{"formula": "NiPS4", "sg": "P-1", "xc": "r2SCAN+rVV10 shifted to the HSE06 gap", "direct absorption at 589 nm [per μm]": 30}
{"formula": "Cl8O9Re4", "sg": "P-1", "xc": "r2SCAN+rVV10 shifted to the HSE06 gap", "direct absorption at 589 nm [per μm]": 7.1}
{"formula": "O6Rb5U", "sg": "C2/m", "xc": "hybrid DFT (HSE06)", "calculated band gap [eV]": 1.0}
{"formula": "PbI2/PtSSe heterobilayer", "xc": "r2SCAN+rVV10", "interface dipole [eV]": -0.077}